* quaternary Heusler VMnCoAl [F$\bar{4}$3m, #216]: PBE density 6.760 g/cm³, mean distance to the nearest neighbour 2.483 Å, lattice constant a 5.733 Å, mean distance from the V site to its 8 nearest neighbours 2.483 Å [lab value: a = 5.804 Å (Y structure, powder, 300 K, XRD Rietveld refinement)]
* Fe [Fm-3m]: PBEsol (remark: doubtful) density 9.277 g/cm³, mean distance to the nearest neighbour 2.418 Å, lattice constant a 3.419 Å, mean distance from the Fe site to its 12 nearest neighbours 2.418 Å [lab value: a = 3.59 Å (γ, fcc); Fe (Im-3m): density 7870 kg/m³ (at STP)]